Formula; Case; Theory; Remark; Result
gas-phase reaction SiF3(NiPr2) → SiF3 + NiPr2; -; ωB97M(2)//PBE0-D3(BJ); not checked against measurements; bond dissociation enthalpy at 298 K 440.7 kJ/mol
wurtzite AlN carrying Ti on the cation sublattice at 8.33% site occupancy and C on the anion sublattice at 8.33% site occupancy; stress-free, one quasi-random Al44Ti4C4N44 cell, single domain; r2SCAN+rVV10; not checked against measurements; "elastic constant C11 385 GPa; elastic constant C12 144 GPa; elastic constant C13 117 GPa; elastic constant C33 331 GPa; elastic constant C44 118 GPa"